{"formula": "KCd2Ge2As3", "sg": "R-3m, rhombohedral", "xc": "DFT-r2SCAN", "volume [Å³/atom]": 26.3}
{"formula": "NaClF6", "sg": "R-3m, rhombohedral", "xc": "DFT-PBEsol", "remark": "doubtful", "mean electron mass [m_e]": 1.60}
{"formula": "Ta4W5", "sg": "P-3m1, trigonal", "xc": "MS-B86bl", "volume [Å³/atom]": 16.5}
{"formula": "BaNaBiTe3", "sg": "P21/m, monoclinic", "xc": "DFT-r2SCAN", "calculated smallest direct gap [eV]": 0.867}
{"formula": "In3GaAl2Sb5P", "sg": "Cm", "case": "on the lattice of In3GaAl2As5P", "xc": "DFT (LDA)", "calculated smallest direct gap [eV]": 0.834}
{"formula": "cobalt sulfarsenide", "sg": "P213, cubic", "xc": "HSEsol", "calculated band gap [eV]": 1.68, "measured": "CoAsS (cobaltite, Pca21): band gap 0.5 eV"}
{"formula": "strontium chloride", "sg": "R-3m, rhombohedral", "xc": "HSE06+D3", "elastic constant C33 [GPa]": 13.33, "elastic constant C44 [GPa]": 5.58, "Poisson's ratio (Hill average)": 0.310, "measured": "SrCl2 (Fm-3m): Poisson's ratio 0.292"}
{"formula": "Al4AsP3S8Se8", "sg": "C2, monoclinic", "xc": "DFT-PBEsol", "energy of formation [eV/atom]": -0.43}
{"formula": "CdHgZn2Te4", "sg": "Cm", "case": "-0.5% biaxial strain in the (001) plane", "xc": "DFT-r2SCAN", "calculated smallest direct gap [eV]": 0.822}
{"formula": "Cd5HgS3TeSe2", "sg": "Cm, monoclinic", "case": "-2.4% biaxial strain in the (001) plane, other dimensions held", "xc": "DFT-r2SCAN", "remark": "doubtful: two programs disagree under PBEsol", "energy relative to the unstrained cell [meV/atom]": 13.35}
{"formula": "Zr2Co3NiSi4", "sg": "P-4m2, tetragonal", "xc": "DFT (LDA)", "elastic constant C33 [GPa]": 348.8, "elastic constant C44 [GPa]": 122.8, "largest spin moment on one atom [μB]": 0.000, "Poisson's ratio (Hill average)": 0.271, "longitudinal speed of sound in a polycrystal [km/s]": 7.215, "transverse speed of sound in a polycrystal [km/s]": 4.042}
{"formula": "Fe2Co2Sn", "sg": "R-3m, rhombohedral", "xc": "DFT-PBEsol", "energy of formation [eV/atom]": 0.01}